Simulation summary

The band of the rock of CH3 bonded to N (the 3rd highest in wavenumber of 3 such; 4 modes per cell) at the reacting site before the step N-Hf(NH2)(NMe2)2* + NH3 → N-Hf(NH2)2(NMe2)* + HNMe2 (earlier: Hf(NMe2)4 binds at N-H and loses NMe2 as HNMe2, then NH3 replaces the grafted group's NMe2 with NH2, releasing HNMe2) on β-Si₃N₄(0001) with surface densities of 6.0 nm⁻² for NH₂ and 6.0 nm⁻² for NH (1.5 nm² supercell) was studied in r2SCAN+rVV10 (remark: such values missed their lab check in r2SCAN+rVV10), where its harmonic wavenumber of the lowest mode in the band equals 1075 cm-1 and its ω_harm (highest mode of the band) equals 1102 cm-1.
The band of the rock of CH3 bonded to Si (mixed with the antisymmetric Si-C stretch of CH3 bonded to Si; the 2nd highest in wavenumber of 3 such; 2 modes per cell) at the reacting site before the step O-SiMe3* + BCl3 → O-BCl2* + SiMe3Cl (earlier: SiMe3(NMe2) binds at O-H and loses NMe2 as HNMe2) on α-cristobalite SiO2(101) with 4.9 single silanols per nm² (1.6 nm² cell) was studied in r2SCAN+rVV10 (remark: such values missed their lab check in r2SCAN+rVV10), where its harmonic wavenumber of the lowest mode in the band equals 758 cm-1 and its ω_harm (highest mode of the band) equals 768 cm-1.
The band of the Si-Cl stretch of Cl bonded to Si (2 modes per cell) at the reacting site after the step SiH2Cl2(g) → SiH2Cl* + Cl* (at the two atoms of one dimer (bare Si and bare Si)) on otherwise H-covered Si(001)-2×1 (2.4 nm² cell) was studied in r2SCAN+rVV10 (remark: the product may have lower forms), where its harmonic wavenumber of the lowest mode in the band equals 526 cm-1 and its ω_harm (highest mode of the band) equals 542 cm-1.
The band of the in-plane vibration of H bonded to three Ru (mixed with the up-and-down vibration of H bonded to three Ru; the higher in wavenumber of 2 such; 3 modes per cell) at the reacting site before the step SiH2* → SiH* + H* (earlier: SiH4 dissociates at its bond to H, then the fragment gives H to the face) on bare Ru(0001) (1.0 nm² cell) was studied in r2SCAN+rVV10 (remark: such values missed their lab check in r2SCAN+rVV10; one H had left the Si atom beforehand, which the equation doesn't show), where its harmonic wavenumber of the lowest mode in the band equals 742 cm-1 and its ω_harm (highest mode of the band) equals 765 cm-1.
Within r2SCAN+rVV10, the band of the Ge-Cl stretch of Cl bonded to Ge (2 modes per cell) at the reacting site after the step MoO2Cl* → MoO2* + Cl* (earlier: MoO2Cl2 dissociates at its bond to Cl) on bare Ge(100), with buckled dimers (p(2×2)) (1.3 nm² cell) (remark: the product may have lower forms) is found to have a harmonic wavenumber of the lowest mode in the band of 381 cm-1 and an ω_harm (highest mode of the band) of 395 cm-1.
The band of the bend of OH bonded to two Al and Hf (the higher in wavenumber of 2 such; 2 modes per cell) at the reacting site before the step O-H* + O-Hf(OH)3* → (O)2Hf(OH)2* + H2O (earlier: HfCl4 binds at O-H and loses Cl as HCl, then H2O replaces the grafted group's Cl with OH, releasing HCl (three times)) on α-Al₂O₃(0001) (hydroxylated, bridging OH: 15.3 nm⁻²) (1.4 nm² supercell) was studied in r2SCAN+rVV10 (remark: such values missed their lab check in r2SCAN+rVV10), where its harmonic wavenumber of the lowest mode in the band equals 1066 cm-1 and its ω_harm (highest mode of the band) equals 1091 cm-1.
Within r2SCAN+rVV10, the band of the antisymmetric Ge-H stretch of GeH3 bonded to Si (4 modes per cell) at the reacting site after the step Ge2H6(g) → GeH3* + GeH3* (at the two atoms of one dimer (bare Si and bare Si)) on otherwise H-terminated Si₀.₅Ge₀.₅(001)-(2×1) (2.5 nm² supercell) (remark: the product may have lower forms) is found to have a harmonic wavenumber of the lowest mode in the band of 2132 cm-1 and an ω_harm (highest mode of the band) of 2142 cm-1.